crystal & symmetry & case & method & remark & surface energy per unit area [J/m2] \\
\hline
Li$_{2}$Ca$_{2}$NdLuF$_{12}$(10-11) surface & P3 & - & DFT (r2SCAN) & - & 0.8 \\
Cs2SbICl5 & P4/mmm & (201) surface & DFT (r2SCAN) & may be polar & 0.1 \\
MgZnScAlS5 & P3m1 & (11-20) surface & r²SCAN+rVV10 & - & 0.8 \\
InZr$_{3}$F$_{13}$(10-10) surface & P-3m1 & - & r²SCAN+rVV10 & - & 0.4 \\
Sr$_{3}$Co$_{2}$Ni$_{4}$P$_{6}$(0 1 0) surface & Immm & - & DFT (r2SCAN) & - & 0.9 \\
OsBeSi(0 1 1) surface & Pnma & - & DFT (r2SCAN) & - & 2.6 \\
calcium titanium rhenium oxide Ca₂TiReO₆ & P1̄ & (1 1 1) facet & DFT (r2SCAN) & perhaps lowered by a distortion & 1.2 \\
InMo$_{3}$S$_{3}$(12-30) surface & P6$_{3}$/m & - & r²SCAN+rVV10 & - & 0.3 \\
chalcopyrite MgSiSb$_{2}$(1 1 6) surface & - & - & DFT (r2SCAN) & - & 0.6 \\
CsZr3F13 & P63mc & (10-12) surface & r²SCAN+rVV10 & perhaps lowered by a distortion & 0.5 \\
BaCdInBi$_{2}$(1 0 5) surface & I-4m2 & - & r²SCAN+rVV10 & - & 0.4 \\
Ca4RuO6 & R-3c & (10-10) surface & DFT (r2SCAN) & - & 1.2 \\
ordered Mg$_{0.75}$Zn$_{0.25}$O(1 0 0) surface & I4/mmm & - & DFT (r2SCAN) & - & 1.0 \\
Hf$_{3}$Zn$_{2}$(1 1 0) surface & I4/mmm & - & DFT (r2SCAN) & - & 2.0 \\
FeRu$_{3}$(0001) surface & P6$_{3}$/mmc & - & DFT (r2SCAN) & - & 2.5 \\
GaTi$_{2}$SbO$_{8}$(1 1 -1) surface & P2/c & - & DFT (r2SCAN) & - & 1.3 \\